DFT results

Task: estimate the r²SCAN+rVV10 result for a neutral S vacancy in BiInS (C2/m) (S-rich).
Answer: unrelaxed formation energy 2.99 eV and change of net moment 0.0 μB

Task: estimate the DFT-HSE06 result for the (010) surface of AlMoO4 (Cmmm) (ending in O over AlMoO2, from the bulk band edges).
Answer: ionization energy 6.90 eV

Task: estimate the DFT-r2SCAN result for the (10-11) rhombohedral Mg3Rh4Sb surface (R-3m, rhombohedral) (Rh termination above Mg, Rh and Sb).
Answer: work function 3.90 eV

Task: estimate the r²SCAN with HSE06 band edges result for H at an interstitial site in stannite-type Cu2CdSnSe4 (in the growth that favours it most).
Answer: formation energy with Fermi level in mid gap 1.32 eV

Task: estimate the DFT-r2SCAN result for the (10-1) monoclinic WNi4P16 surface (C2/c, monoclinic) (P termination above Ni and 3 P).
Answer: work function 5.15 eV

Q: What does DFT-HSE06 give for the (001) triclinic RbMnCl3·2H2O surface (P-1, triclinic) (H termination above Cl, from the bulk band edges)?
A: The ionization energy is 6.16 eV.

Q: What does DFT-r2SCAN give for the random-alloy phase of GdTaxNb1−xO4 (x = 0.125) (C2/c, monoclinic)?
A: The mixing energy is 0.2 meV/atom, the interaction parameter is 0.009 eV per shared site, the net spin moment is 0.00 μB/atom, the density is 7.09 g/cm³ and the volume above Vegard's law is 0.0 %.

Q: What does DFT-HSE06 give for the (010) monoclinic LiInW2O8 surface (C2/c, monoclinic) (4 O termination above In, from the bulk band edges)?
A: The electron affinity is 3.70 eV.

Q: What does DFT-HSE06 give for a Te-for-Sb substitution neighboring a Zn-for-Ga substitution in GaSb?
A: The binding energy (positive if they attract) (Fermi level at the valence band's top) is 0.43 eV, the binding energy (positive if they attract) (Fermi level at mid-gap) is 0.43 eV, the binding energy (positive if they attract) (Fermi level at the conduction band's bottom) is 0.43 eV and the binding energy (positive if they attract) (between neutral defects) is 1.18 eV.

Task: estimate the DFT-r2SCAN result for the (10-12) hexagonal CaIn2 surface (P63/mmc, hexagonal) (In termination above In and 2 Ca).
Answer: outer atoms move out from slab middle (In) -0.49 Å

Task: estimate the r²SCAN with HSE06 band edges result for a Sb vacancy in orthorhombic Ba4RhSbO8 (Cmmm, orthorhombic) (in the growth that favours it most) (remark: further charges may be stable).
Answer: formation energy with Fermi level at valence band top (charge -3) 5.51 eV, formation energy with Fermi level at valence band top (charge -4) 7.50 eV and formation energy with Fermi level at valence band top (charge -5) 9.74 eV

Task: estimate the r²SCAN with HSE06 band edges result for an In-for-Ge substitution in triclinic Ge5Si11 (P1, triclinic) (site 1a at 0.49 0.43 0.69).
Answer: transition level above valence band (0/-1) 0.03 eV and transition level below conduction band (0/-1) 1.05 eV